Formula; Space group; Theory; Result
PuCeK2O4; P2/m, monoclinic; r2SCAN+U; volume per atom 17.7 Å³/atom
ZrHfCSb; P63mc, hexagonal; r2SCAN; "CIELAB lightness L* 77; CIELAB a* (+ red, − green) 5; b* (CIELAB color) 7; CIELAB chroma C* 9"
TiBi25O39; P1, triclinic; r2SCAN+U; "mean net atomic charge of Bi from Bader analysis 1.85 e; mean net atomic charge of Ti from Bader analysis 2.23 e; mean net atomic charge of O from Bader analysis -1.24 e"
IrNiScSi2; I-4m2, tetragonal; r2SCAN; "fractional change in magnetic moment per fractional change in volume 12.6; B 165 GPa"